Computed values

| compound | symmetry | functional | mean imaginary dielectric constant ε₂ due to interband transitions at wavelengths of 800 to 2500 nm |
|---|---|---|---|
| Sn4ZnAu3La2 | P-4m2 | r²SCAN | 29 |
| In2NbZr3 | Cmmm | r²SCAN | 36 |
| Pd5PaLi2 | I4/mmm | r²SCAN | 23 |
| Sc2NiAu | P4/mmm | r²SCAN | 7.9 |
| Ga2Ir2TaTiLi2 | P-4m2 | r²SCAN | 2.3 |
| SnSc6Se5 | C2/m | r²SCAN | 5.8 |
| Pd2Y | P6/mmm | r²SCAN | 13 |
| Pd3Mg2As2 | C2/m | r²SCAN | 30 |